DFT results

Formula; Case; Theory; Remark; Result
M-phase (P21/c) HfO2 (-101) film with 6 layers of metal ions and vacuum on both sides; adsorbate-free; HSE06 on r2SCAN+rVV10 geometries; "this method missed its lab check; the k-mesh can miss a band edge"; ionisation energy (from the bulk band edge, mean of both faces) 7.49 eV
freestanding GaN thin film with (11-20) orientation and 7 cation layers derived from the wurtzite structure (P63mc); adsorbate-free; one-shot HSE06 on r2SCAN+rVV10 orbitals and geometries; "not checked against measurements; the k-mesh can miss a band edge"; "ionisation energy (mean of both faces) 6.66 eV; electron affinity (mean of both faces) 3.65 eV; calculated band gap (counting any surface states) 3.0 eV"
a free-standing (001) film of 6 cation layers cut from polar orthorhombic (Pca21) Hf0.5Zr0.5O2; polar axis c, Hf and Zr in alternate planes, with 1 × (O replaced by N on the positive face and O replaced by F on the negative face) per 26 Å² cell; HSE06 on r2SCAN+rVV10 geometries; "not checked against measurements; the k-mesh can miss a band edge"; "ionisation energy (polarization's positive face) 8.02 eV; ionisation energy (polarization's negative face) 7.46 eV; electron affinity (polarization's positive face) 3.56 eV; electron affinity (polarization's negative face) 3.00 eV; calculated band gap (counting any surface states) 4.5 eV"
slab model of the orthorhombic Pca21 ZrO2 (001) surface (free-standing, 4 cation layers); c as the polar axis, uptake of 2 H2O per surface plus transfer of 1 H⁺ from the positive to the negative surface, cell area 27 Å²; one-shot HSE06 on r2SCAN+rVV10 orbitals and geometries; "this method missed its lab check; sensitive to the arrangement of H; the k-mesh can miss a band edge"; "ionisation energy (from the bulk band edge, polarization's positive face) 6.84 eV; ionisation energy (from the bulk band edge, polarization's negative face) 6.45 eV"
a free-standing (01-12) film of 7 cation layers cut from α (corundum, R-3c) Ga2O3; indexed on a 5.0 × 5.0 × 13.4 Å cell, bare; one-shot HSE06 on r2SCAN+rVV10 orbitals and geometries; "this method missed its lab check; the k-mesh can miss a band edge"; "ionisation energy (from the bulk band edge, face with the higher vacuum level) 9.41 eV; ionisation energy (from the bulk band edge, face with the lower vacuum level) 8.09 eV"
isolated slab of 4 cation layers cleaved from bulk rutile TiO2 (P42/mnm) along the (110) plane; 2×1 slab, coverage of 1 H2O per 38 Å² on each face; one-shot HSE06 on r2SCAN+rVV10 orbitals and geometries; "this method missed its lab check; sensitive to the arrangement of H; the k-mesh can miss a band edge"; ionisation energy (from the bulk band edge, mean of both faces) 7.03 eV
freestanding (11-20)-oriented α-Al2O3 (corundum structure, R-3c) film 6 cation layers thick; indexed in a 4.8 × 4.8 × 13.0 Å basis, double-sided H2O adsorption, 5 per side per 36 Å² cell; one-shot HSE06 on r2SCAN+rVV10 orbitals and geometries; "this method missed its lab check; some molecules are loosely bound and turn easily; sensitive to the arrangement of H; the k-mesh can miss a band edge"; ionisation energy (from the bulk band edge, mean of both faces) 8.13 eV
slab model of the orthorhombic Pca21 HfO2 (001) surface (free-standing, 6 cation layers); polar axis c, 1×2 cell, with 2 × (OH⁻ added on the positive face and H⁺ added on the negative face), doped with 1 Nb for Hf and 1 N for O per 52 Å² cell, dopants in the outermost cation layer at the polarization's negative face; one-shot HSE06 on r2SCAN+rVV10 orbitals and geometries; "not checked against measurements; sensitive to the arrangement of H; the k-mesh can miss a band edge"; "ionisation energy (polarization's positive face) 7.53 eV; ionisation energy (polarization's negative face) 7.75 eV; electron affinity (polarization's positive face) 2.33 eV; electron affinity (polarization's negative face) 2.55 eV; calculated band gap (counting any surface states) 5.2 eV"
a free-standing (11-20) film of 10 cation layers cut from wurtzite (P63mc) AlN; with 4 H2O taken up on each face per 27 Å² cell; r2SCAN+rVV10; "the same calculation in HSE06 missed its lab check; some molecules are loosely bound and turn easily; sensitive to the arrangement of H; the k-mesh can miss a band edge"; ionisation energy (from the bulk band edge, mean of both faces) 7.14 eV